Formula; Space group; Case; Functional; Remark; Result
skutterudite CoAs3; Im-3; interstitial H, in the growth that favours it most; r2SCAN with HSE06 band edges; -; "energy of formation for net charge +1 with the electron chemical potential at the VBM 1.73 eV; energy of formation for net charge 0 with the electron chemical potential at the VBM 1.67 eV; energy of formation for net charge -1 with the electron chemical potential at the VBM 2.26 eV"
titanium tin oxide (Ti3SnO8); Immm; missing Ti atom, site 2a at 0 0 0, in the growth that favours it most; r2SCAN with HSE06 band edges; "further charges may be stable; By its imaginary polar vibration the perfect crystal would distort at 0 K, and these numbers are for the undistorted form"; "energy of formation for net charge +2 with the electron chemical potential at the VBM 5.54 eV; energy of formation for net charge +1 with the electron chemical potential at the VBM 5.37 eV; energy of formation for net charge 0 with the electron chemical potential at the VBM 6.50 eV; energy of formation for net charge -1 with the electron chemical potential at the VBM 7.42 eV; energy of formation for net charge -2 with the electron chemical potential at the VBM 8.86 eV; energy of formation for net charge -4 with the electron chemical potential at the VBM 10.45 eV"
Cu2O3Si; Imm2; missing O atom, site 4d at 0 0.13 0.25, in the growth that favours it most; r2SCAN with HSE06 band edges; "further charges may be stable; By its imaginary polar vibration the perfect crystal would distort at 0 K, and these numbers are for the undistorted form"; energy of formation for net charge 0 with the electron chemical potential at the VBM 1.82 eV
ordered MoSe1.5S0.5; P3m1; missing S atom, in the growth that favours it most; r2SCAN+rVV10 with HSE06 band edges; -; "energy of formation for net charge 0 with the electron chemical potential at the VBM 1.98 eV; energy of formation for net charge -1 with the electron chemical potential at the VBM 2.85 eV; energy of formation for net charge -2 with the electron chemical potential at the VBM 4.44 eV"
FLa3Mo4O16; P-1; O-on-F antisite defect, in the growth that favours it most; r2SCAN with HSE06 band edges; -; "energy of formation for net charge +1 with the electron chemical potential at the VBM 0.00 eV; energy of formation for net charge 0 with the electron chemical potential at the VBM 1.76 eV; energy of formation for net charge -1 with the electron chemical potential at the VBM 3.67 eV"
strontium lanthanum platinum oxide (SrLa2PtO5); P4/mbm; missing O atom, site 2b at 0 0 0.5, in the growth that favours it most; r2SCAN with HSE06 band edges; "further charges may be stable; The perfect crystal gains by a distortion that a defect or a carrier set off in another calculation, so it is probably unstable at 0 K, and these numbers are for the undistorted form"; "energy of formation for net charge +2 with the electron chemical potential at the VBM -0.93 eV; energy of formation for net charge 0 with the electron chemical potential at the VBM 2.11 eV"
Al2Se3; Cc; Se on Al's site, site 4a at 0 0.07 0, in the growth that favours it most; r2SCAN with HSE06 band edges; further charges may be stable; "energy of formation for net charge 0 with the electron chemical potential at the VBM 1.42 eV; energy of formation for net charge -1 with the electron chemical potential at the VBM 2.31 eV; energy of formation for net charge -2 with the electron chemical potential at the VBM 4.30 eV; energy of formation for net charge -3 with the electron chemical potential at the VBM 6.09 eV"
osmium silicide (Os2Si3); Pbcn; N-for-Si substitution, site 8d at 0.13 0.4 0.4, in the growth that favours it most; r2SCAN with HSE06 band edges; further charges may be stable; "energy of formation for net charge +1 with the electron chemical potential at the VBM 4.03 eV; energy of formation for net charge 0 with the electron chemical potential at the VBM 4.86 eV; energy of formation for net charge -1 with the electron chemical potential at the VBM 5.80 eV; energy of formation for net charge -2 with the electron chemical potential at the VBM 6.86 eV; energy of formation for net charge -3 with the electron chemical potential at the VBM 7.78 eV"